Calculated properties

LDA on r2SCAN+rVV10 geometries gives a free-standing (11-20) film of 6 cation layers cut from α (corundum, R-3c) Al2O3 (indexed on a 4.8 × 4.8 × 13.0 Å cell, with 1 H2O taken up on each face per 36 Å² cell) (remark: not checked against measurements) an energy above the bulk α polymorph (corundum, R-3c) plus free H<sub>2</sub>O at 0 K of 222.1 meV per cation.